Calculated properties

| crystal | case | method | remark | result |
|---|---|---|---|---|
| wurtzite Al0.75Sc0.25N with 2.08% Ca and 2.08% Si on the cation sublattice | stress-free, one quasi-random Al34Sc12SiCaN48 cell, lowest unconstrained path found for polarization reversal in 48 formula units | GGA-PBEsol | not checked against measurements | switching barrier 68.9 meV per formula unit |
| polar orthorhombic HfO2 (S.G. 29, Pca21), 1.56% O site vacancies, uncompensated | (001) film at 0% biaxial strain, Hf32O63 cell, lowest unconstrained path found for polarization reversal in 32 formula units | GGA-PBEsol | not checked against measurements; a path that begins at a vacancy wasn't tried | switching barrier 34.5 meV per formula unit |
| Pca2₁ HfO2 with 6.25% La on cation sites, compensated by vacancies on 1.56% of O sites | (111) film at 0% biaxial strain, one quasi-random Hf30La2O63 cell, uniform polarization reversal with the polar and spacer layers swapping roles | r2SCAN+rVV10 | not checked against measurements; another path to the same state is lower | switching barrier 81.1 meV per formula unit |
| Pca2₁ ZrO2 with 3.12% Sc on cation sites and 1.56% H on anion sites | stress-free, one quasi-random Zr31ScO63H cell, uniform polarization reversal through the tetragonal structure | r2SCAN+rVV10 | not checked against measurements | switching barrier 41.4 meV per formula unit; energy of the reversed state relative to the start, with the dopants left in place 3.1 meV per formula unit; spontaneous polarization (half the charge switched along c) 52.3 μC/cm² |
| polar orthorhombic (Pca21) Hf0.25Zr0.75O2 with Mg on 3.12% of the cation sites and compensating vacancies on 1.56% of the O sites | stress-free, one quasi-random Zr24Hf7MgO63 cell, uniform polarization reversal with oxygen crossing the cation planes, through Pbcm | DFT-LDA | not checked against measurements | switching barrier 133.8 meV per formula unit; energy of the reversed state relative to the start, with the dopants left in place 0.1 meV per formula unit; spontaneous polarization (half the charge switched along c) 65.8 μC/cm² |
| polar orthorhombic (Pca21) ZrO2 with Sc on 12.5% of the cation sites and Mo on 6.25% of the cation sites | stress-free, one quasi-random Zr26Sc4Mo2O64 cell, uniform polarization reversal with the polar and spacer layers swapping roles | GGA-PBEsol | not checked against measurements; another path to the same state is lower | switching barrier 68.3 meV per formula unit |
| wurtzite AlN with 25% Be and 25% Si on the cation sublattice | stress-free, one quasi-random Al24Be12Si12N48 cell, uniform polarization reversal through the layered hexagonal structure | DFT-LDA | not checked against measurements | switching barrier 325.7 meV per formula unit; energy of the reversed state relative to the start, with the dopants left in place 4.5 meV per formula unit; spontaneous polarization (half the charge switched along c) 148.6 μC/cm² |
| Cd-doped wurtzite ZnO with Cd on 8.33% of cation sites | (0001) film at 0% biaxial strain, one quasi-random Zn44Cd4O48 cell, lowest unconstrained path found for polarization reversal in 48 formula units | DFT-LDA | not checked against measurements | switching barrier 64.7 meV per formula unit |